First-principles data

monoclinic MoNbSi₄ [C2/m, No. 12] by MS0 (remark: doubtful: it includes the strain energy of another functional's geometry) → formation energy -0.28 eV/atom
monoclinic ordered Sn₀.₂₅Ge₀.₇₅S₀.₅Se₁.₅ [Pm, No. 6] by BEEF-vdW → formation energy -0.16 eV/atom
cubic TlNaFr₂F₆ [Fm3̄m, No. 225] by DFT (PBEsol) → formation energy -2.44 eV/atom
rhombohedral Ga₂In [R3̄m, No. 166] by RPA@r2SCAN → formation energy 0.14 eV/atom